HSE06 hybrid DFT gives La5Ir2Zn5 (space group C2/m) a calculated band gap of 0.00 eV.
r2SCAN meta-GGA gives rhombohedral RuIr$_2$Co$_2$(0001) (space group R-3m) (10.5 Å film) a net moment of 1.28 μB/atom.
r²SCAN+D4 gives tetragonal MgAgCu$_2$(100) (space group I-4m2) (9.6 Å film) a surface energy of 1.42 J/m2.
DFT-LDA gives a two-dimensional crystal of trigonal HfSTe (space group P3m1) (3 layers) (remark: doubtful) a work function of 4.88 eV.
HSE06 hybrid DFT predicts that the (110) surface of TiTa2NbC4 (space group P4/mmm) (8.8 Å film) has a work function of 3.49 eV.
DFT (PBEsol) predicts that tetragonal AuCu$_3$Al$_2$ (space group I4$_1$/amd) has a bulk modulus of 149 GPa.
r2SCAN meta-GGA gives monoclinic GeSi$_5$(010) (space group P2$_1$/m) (7.7 Å film, hydrogen-capped) an electron affinity of 3.39 eV.
r²SCAN+rVV10 predicts that trigonal HfSn$_2$PtS$_8$ (space group P3m1) has a lattice constant a of 3.620 Å and a lattice constant c of 23.24 Å.
HSE06+D3 predicts that a two-dimensional crystal of rhombohedral Mg$_2$SeI$_2$ (space group R-3m) (2 layers) has an electron affinity of 3.24 eV.
r2SCAN meta-GGA predicts that yttrium substituting for ruthenium in trigonal SrRu$_2$O$_6$ (space group P-31m) (25% Y) has a lattice constant a of 5.368 Å, a lattice constant c of 5.157 Å, a mean distance from the doped site to its 6 nearest neighbours of 2.205 Å and a change in volume per atom of 4.853 %.
PET-MAD-S 1.6 (machine-learned potential) predicts that a two-dimensional crystal of monoclinic ZrTi$_2$SnSe$_8$ (space group P2/m) (1 layer) (remark: doubtful: it includes the strain energy of another functional's geometry) has an energy of formation of -1.09 eV/atom.
HSE06 hybrid DFT predicts that sulfur substituting for selenium in a sheet of ScAgP$_2$Se$_6$ (1 in 18) has an electron affinity of 3.66 eV.